DFT results

Formula; Symmetry; System; Functional; Remark; Result
monoclinic ZrO2; #14; C(O) center, O site with 4 Zr ligands, mean bond length 2.21 Å, net spin moment 1 μB when the charge is +1 and 0 μB when it is 0, metastable geometry at charge +1; DFT-HSE06; "one charge is never the lowest (negative U); such values missed their lab check"; "Franck–Condon shift dFC in charge state +1, from the geometry of charge state 0 1.21 eV; SHR in charge state +1, from the geometry of charge state 0 33; effective phonon energy ħΩ in charge state +1, along the +1/0 configuration coordinate 32 meV; Franck–Condon shift dFC in charge state 0, from the geometry of charge state +1 1.14 eV; SHR in charge state 0, from the geometry of charge state +1 30; effective phonon energy ħΩ in charge state 0, along the +1/0 configuration coordinate 32 meV"
polar o-phase (Pca21) HfO2 (100) film with 4 layers of metal ions and vacuum on both sides; -; polar axis ∥ c, double-sided H2O adsorption at 2 per 25 Å² per face; r2SCAN on r2SCAN+rVV10 geometries; not checked against measurements; E − E_ref (ref.: bulk monoclinic P21/c with isolated H2O at 0 K) 21.6 meV per cation
low-density a-InGaZnO4 model with ρ = 5.24 g·cm⁻³; -; "O atom (bonded to 2 In and 1 Ga; 3.83 Å from the defect) at interstitial H (charge +1; as a hydroxyl; nearest metals Zn at 2.4 Å, Zn at 2.4 Å, Zn at 2.7 Å, In at 2.8 Å and Ga at 2.9 Å)"; HSE06 on r2SCAN geometries; "such values missed their lab check; a learned potential made the glass; includes a lasting rearrangement of the glass"; C_Q (e²qQ/h) of ¹⁷O 4.65 MHz
otherwise H-covered Si(001)-2×1; -; band of the antisymmetric Ge-H stretch of GeH3 bonded to Ge (2 modes per cell) at the reacting site after the step Ge2H6(g) → Ge2H5* + H* (at the two atoms of one dimer (bare Si and bare Si)), 2.4 nm² cell; DFT-PBEsol; the product may have lower forms; d_avg of the bonds involved in the stretching mode 1.536 Å
hydroxyl-covered hexagonal La2O3(0001) bearing 10.0 OH groups per square nanometer; -; "C atom (in C4H13N2OTi; bonded to 3 H and N; one of 4 alike) of the adsorbed product of the step O-Ti(NMe2)3* + H2O → O-Ti(NMe2)2(OH)* + HNMe2 (earlier: Ti(NMe2)4 binds at O-H and loses NMe2 as HNMe2), coverage 0.83 × 10¹⁴ cm⁻²"; r2SCAN on r2SCAN+rVV10 geometries; "one of several forms of this termination; the surface is metastable, as it has a lower form; the product may have lower forms"; "Q_Bader of C (ground state) 0.39 e; initial-state C 1s CLS range over like atoms (max − min) 0.30 eV"
gaseous YCl2(OtBu); -; name: (tert-butoxo)dichloroyttrium; ωB97M-V//ωB97X-D3(BJ); -; "oxygen 2p content of the orbital vacated by vertical electron removal 58 %; carbon 2p content of the orbital vacated by vertical electron removal 24 %; chlorine 3p content of the orbital vacated by vertical electron removal 7 %; RMS radius of the orbital vacated by vertical ionization 1.8 Å"
Ag; Fm-3m; In-Ni pair (In on Ag's site and Ni on Ag's site), 108-site supercell, 4.12 Å apart, on lattice sites 4.11 Å apart, sharing 4 host neighbours; DFT-r2SCAN; "this method missed its lab check on indium's pairs in Cu and Ag; may not be converged with the k-mesh"; binding energy of the complex (positive if association is favoured) -0.029 eV
the gas-phase protolysis RuOF4 + HCOOH → RuO(HCOO)F3 + HF; -; -; r2SCAN-D4//ωB97X-D3(BJ); the same calculation in ωB97M-V missed its lab check on transition metals' reaction enthalpies; ΔH_rxn at 298 K -26.2 kJ/mol
Mo(CO)5* → Mo(CO)4* + CO* on the Mo/N-terminated β-Mo2N(001) surface; -; -; harmonic transition-state theory on rev-vdW-DF2; "this method missed its lab check on barriers; only an estimate, as no saddle converged"; "base-10 logarithm of the forward reaction rate constant in s⁻¹ at 200 °C 11.7; base-10 logarithm of the forward reaction rate constant in s⁻¹ at 300 °C 11.8; base-10 logarithm of the forward reaction rate constant in s⁻¹ at 400 °C 11.8"
step in which adsorbed MoBr4 and adsorbed SiH3 react to give adsorbed MoBr3 and adsorbed SiH3Br on Si-terminated Mo5Si3(110); -; -; RPBE//rev-vdW-DF2; this method puts whole depositions too far uphill; energy change of the surface reaction, each species adsorbed on its own -1.08 eV
β2(2×4) reconstruction of otherwise bare InAs(001); -; reaction C2H5* + H* → C2H6(g) (recombinative desorption) at a threefold atom at the trench's edge and the dimer atom that it bears (In-C2H5 and As-H), 2.96 nm² surface cell; transition-state theory on HSE06-D3(BJ)//r2SCAN+rVV10; "r2SCAN+rVV10 missed its lab check on barriers; a higher saddle may lie on the way"; "log₁₀ of the first-order rate constant for barrier crossing at 400 °C, in s⁻¹ 0.7; log₁₀ of the first-order rate constant for barrier crossing at 550 °C, in s⁻¹ 3.0; log₁₀ of the first-order rate constant for barrier crossing at 700 °C, in s⁻¹ 4.5"
isolated Co adatom on Ti(0001) under 1.5% biaxial tensile strain; -; -; transition-state theory on r2SCAN+rVV10 with PBEsol's prefactor; "not checked against measurements; the adatom is metastable, as it's lower once it enters or rearranges the surface; functionals disagree on its spin"; "single-path hopping rate in the most favourable direction at 25 °C 2.6e+10 s⁻¹; single-path hopping rate in the most favourable direction at 100 °C 6.8e+10 s⁻¹"